CuS2Cl (No. 20); HSE06+D3 (remark: doubtful: it relaxed to a cell whose proportions differ from the given one's by over 8%); ω_max(Γ) of the simulation cell: 699.4 1/cm
Cs2KAg3C6 (C2/m); PET-OMAD-S (machine-learned potential); ω_max(Γ) of the simulation cell: 1974 1/cm; mixing enthalpy with respect to P4/mmm CsAgC2 and P4/mmm KAgC2: 9.263 meV per atom
CsBaBr3 (No. 167); PBEsol; ω_max(Γ) of the simulation cell: 142.6 1/cm
RbPbSbBr2Cl4 (No. 5); HSE06; ω_max(Γ) of the simulation cell: 230.9 1/cm; mixing enthalpy with respect to P312 RbPbSbCl6 and P312 RbPbSbBr6: -0.613 meV per atom
Cs4H4S2TeSe (No. 8); r2SCAN; ω_max(Γ) of the simulation cell: 2656 1/cm; mixing enthalpy with respect to Pm Cs2H2SSe and Pm Cs2H2STe: 1.442 meV per atom
rock-salt titanium(IV) carbide; SevenNet-l3i5 (machine-learned potential); ω_max(Γ) of the simulation cell: 661.3 1/cm
BaCa2PAs (No. 99); r2SCAN; ω_max(Γ) of the simulation cell: 320.3 1/cm
Ba2I3Br (No. 115); rVV10; ω_max(Γ) of the simulation cell: 101.8 1/cm; mixing enthalpy with respect to Fm-3m BaI2 and Fm-3m BaBr2: 18.08 meV per atom
cubic niobium(III) nitride; PET-MAD-S 1.6 (machine-learned potential); ω_max(Γ) of the simulation cell: 403.7 1/cm
In3AlAs2SbP (No. 8); HSE06; ω_max(Γ) of the simulation cell: 365.5 1/cm; mixing enthalpy with respect to Cmm2 In3AlAs2Sb2 and Cmm2 In3AlAs2P2: 16.39 meV per atom
rock-salt gallium monophosphide; MACE-MPA-0 (machine-learned potential); ω_max(Γ) of the simulation cell: 240.7 1/cm
B2Al2NAs3 (No. 5); HSE06; ω_max(Γ) of the simulation cell: 826.0 1/cm
GeSe2O8 (C2/m); r2SCAN+D3(BJ); ω_max(Γ) of the simulation cell: 1031 1/cm
KTlCu4Nb2S8 (No. 6); PBEsol; ω_max(Γ) of the simulation cell: 444.6 1/cm
SnSiGe5C (No. 6); PBEsol; ω_max(Γ) of the simulation cell: 617.7 1/cm; mixing enthalpy with respect to Pm SnSi6C and Pm SnGe6C: 11.66 meV per atom
SrLaNO (No. 160); r2SCAN; ω_max(Γ) of the simulation cell: 469.7 1/cm
MgHfIrGa (No. 216); HSE06; ω_max(Γ) of the simulation cell: 325.7 1/cm
LaPt3Al2 (No. 191); PET-OMat-S (machine-learned potential); ω_max(Γ) of the simulation cell: 397.5 1/cm
Ag2FeSiS4 (No. 42); PBEsol; ω_max(Γ) of the simulation cell: 472.3 1/cm; maximum site-projected spin moment: 3.034 Bohr magnetons
KLi2Bi (Pmmn); HSE06; ω_max(Γ) of the simulation cell: 380.2 1/cm
LiVCoAl (No. 216); revPBE0; ω_max(Γ) of the simulation cell: 549.4 1/cm
LaCS (No. 12); PBEsol; ω_max(Γ) of the simulation cell: 1814 1/cm
molybdenum triselenide (No. 204); r2SCAN; ω_max(Γ) of the simulation cell: 257.2 1/cm
rock-salt mercury(II) selenide (No. 225); PET-OMat-S (machine-learned potential); ω_max(Γ) of the simulation cell: 136.4 1/cm